Q: What does r2SCAN+rVV10 give for SnAs2Po4 (R-3m)?
A: The mean Bader atomic volume of arsenic is 23.8 Å3, the mean Bader atomic volume of tin is 26.7 Å3 and the mean Bader atomic volume of polonium is 35.6 Å3.